DFT results

When thermal ALD of CoSi2 on Si-terminated CoSi2(111) from Co(EtCp)2, then Si2Cl6, then H2 (doses: 10 Pa for 2 s then 100 Pa for 10 s then 100 Pa for 10 s, with 5 s purges) is calculated with a mean-field microkinetic model on r2SCAN+rVV10//rev-vdW-DF2 (worse than guessing on published processes) (remark: this model missed its lab check; growth from the precursor alone may be false; the model has no sink for the precursor's carbon, so any that stays limits growth; no growth of CoSi2, with solid C favoured; that may be false, as this functional puts deposition too far uphill; not yet steady), the net Co atom uptake per ALD cycle at 300 °C is 0.073 atoms/nm² and the net Si atom uptake per ALD cycle at 300 °C is 0.073 atoms/nm².
When thermal ALD of CoSi on the cobalt/silicon-terminated (100) face of CoSi with Co(acac)3 in the first half-cycle and SiH2I2 in the second (doses: 10 Pa for 2 s then 100 Pa for 10 s, with 5 s purges, acac: acetylacetonate) is calculated with a mean-field microkinetic model on optB88-vdW//rev-vdW-DF2 (worse than guessing on published processes) (remark: this model missed its lab check; the model has no sink for the precursor's carbon, so any that stays limits growth; some by-products' volatility is assumed; no growth of CoSi, with solid SiO2 favoured; that may be false, as this functional puts deposition too far uphill; not yet steady), the net Co atom uptake per ALD cycle at 100 °C is 0.00 atoms/nm² and the net Si atom uptake per ALD cycle at 100 °C is 0.00 atoms/nm².